r2SCAN gives a Rb substitutional on K in KCaClBr2 in Cmcm, orthorhombic (1 of 6 replaced) a computed width of the largest electronic gap close to EF of 5.213 eV and a computed ε(lowest unoccupied) − ε(highest occupied) of 5.213 eV. r2SCAN gives a Sn substitutional on S (site 2 of 3) in wurtzite-stannite Cu2CdSiS4 (1 of 16 replaced) a computed width of the largest electronic gap close to EF of 0.376 eV and a computed ε(lowest unoccupied) − ε(highest occupied) of 0.352 eV. Experiment gives undoped Cu2CdSiS4 (orthorhombic, Pmn21) a band gap of 2.45 eV. r2SCAN+D4 predicts that an O substitutional on F (site 1 of 3) in MgAu2F8 in C2/m, monoclinic (1 of 24 replaced) has a computed width of the largest electronic gap close to EF of 1.447 eV and a computed ε(lowest unoccupied) − ε(highest occupied) of 1.447 eV. r2SCAN+D3(BJ) gives InGa2PAs2 in Cm, monoclinic a computed width of the largest electronic gap close to EF of 0.835 eV and a computed ε(lowest unoccupied) − ε(highest occupied) of 0.835 eV. r2SCAN gives a Ga substitutional on Ge in HfGeO4 in I41/amd, tetragonal (1 of 8 replaced) a computed width of the largest electronic gap close to EF of 4.948 eV and a computed ε(lowest unoccupied) − ε(highest occupied) of 0.000 eV. DD-RSH-CAM gives MgC2 in P42/mnm, tetragonal a computed width of the largest electronic gap close to EF of 4.850 eV and a computed ε(lowest unoccupied) − ε(highest occupied) of 4.850 eV. HSE03 predicts that MgCd3Zn2Se6 in Cm has a computed width of the largest electronic gap close to EF of 1.794 eV and a computed ε(lowest unoccupied) − ε(highest occupied) of 1.794 eV. RS-DDH predicts that Cd4SnGeO8 in C2/m, monoclinic has a computed width of the largest electronic gap close to EF of 2.336 eV and a computed ε(lowest unoccupied) − ε(highest occupied) of 2.336 eV.